Simulation summary

anatase TiO2:P,N (1 P replacing Ti, 1 N replacing O, 16-formula-unit cell), lowest arrangement found, stress-free, space group P1, the ideal anatase cell's axes a ≤ b, single domain at 0 K and fixed strain by DFT-LDA (remark: the same calculation in r2SCAN+rVV10 missed its lab check; the cell is polar, so this may be a frozen ferroelectric's response) => dielectric constant along b between fields of ±1 MV/cm 44.6, electric-field-induced polarisation at 1 MV/cm along the stiffer of +b and −b 3.84 μC cm⁻², b-axis energy storage density (ESD) at 1 MV/cm in the stiffer sense 1.91 J/cm³, field-induced polarization at 1 MV/cm along b in the softer sense 3.88 μC cm⁻², Wst (1 MV/cm, E ∥ b, softer sense) 1.94 J/cm³
anatase TiO2 with 1 V for Ti and 1 N for O in 16 formula units, lowest arrangement found, stress-free, space group Pm, the ideal anatase cell's axes a ≤ b, single domain at 0 K and fixed strain by r²SCAN+rVV10 with PBEsol's Born charges and ε∞ (remark: this method missed its lab check) => dielectric constant along b between fields of ±1 MV/cm 54.9, electric-field-induced polarisation at 1 MV/cm along the stiffer of +b and −b 4.76 μC cm⁻², b-axis energy storage density (ESD) at 1 MV/cm in the stiffer sense 2.36 J/cm³, field-induced polarization at 1 MV/cm along b in the softer sense 4.79 μC cm⁻², Wst (1 MV/cm, E ∥ b, softer sense) 2.39 J/cm³
(La, Ga) co-substituted perovskite BaTiO3 (2 La on Ba sites and 2 Ga on Ti sites per 8 formula units), one quasi-random cell, stress-free, space group Cm, pseudocubic axes a ≤ b ≤ c, single domain at 0 K and fixed strain by DFT (PBEsol) (remark: the same calculation in r2SCAN+rVV10 missed its lab check; seems to include a switch that may be irreversible; the cell is polar, so this may be a frozen ferroelectric's response) => dielectric constant along a between fields of ±1 MV/cm 192, electric-field-induced polarisation at 1 MV/cm along the stiffer of the ±a directions 10.39 μC cm⁻², stored energy density at 1 MV/cm along a (stiffer field polarity) 4.19 J/cm³, change in a-axis polarization from 0 to 1 MV/cm for the field polarity with the larger response 23.50 μC cm⁻², stored energy density at 1 MV/cm along a (softer field polarity) 4.08 J/cm³
a (001) superlattice of anatase TiO2 and GeO2, 5 and 1 cation planes in turn, stress-free, space group I-4m2, the ideal anatase cell's axes a ≤ b, single domain at 0 K and fixed strain by DFT-LDA (remark: the same calculation in r2SCAN+rVV10 missed its lab check) => εr (E ⊥ layers, between ±1 MV/cm) 19.8, induced polarization P_ind (1 MV/cm, E ⊥ layers) 1.66 μC cm⁻², stored energy density U at 1 MV/cm along the stacking direction 0.83 J/cm³
scandium-doped TiO2 anatase with interstitial lithium (1 Sc in place of Ti and 1 Li_int in 16 formula units), lowest arrangement found, stress-free, space group Pmm2, the ideal anatase cell's axes a ≤ b, single domain at 0 K and fixed strain by r²SCAN+rVV10 with PBEsol's Born charges and ε∞ (remark: this method missed its lab check; the cell is polar, so this may be a frozen ferroelectric's response) => dielectric constant along a between fields of ±1 MV/cm 72.2, Pa(1 MV/cm) − Pa(0) 6.31 μC cm⁻², ESD at 1 MV/cm along a 2.95 J/cm³
TiO2:V (anatase, 4 V in place of Ti plus 1 vacant Ti site per 16 f.u.), lowest arrangement found, stress-free, space group C2, the ideal anatase cell's axes a ≤ b, single domain at 0 K and fixed strain by DFT-LDA (remark: the same calculation in r2SCAN+rVV10 missed its lab check; the cell is polar, so this may be a frozen ferroelectric's response) => dielectric constant along b between fields of ±1 MV/cm 66.2, electric-field-induced polarisation at 1 MV/cm along the stiffer of +b and −b 5.52 μC cm⁻², b-axis energy storage density (ESD) at 1 MV/cm in the stiffer sense 2.51 J/cm³, field-induced polarization at 1 MV/cm along b in the softer sense 6.02 μC cm⁻², Wst (1 MV/cm, E ∥ b, softer sense) 2.69 J/cm³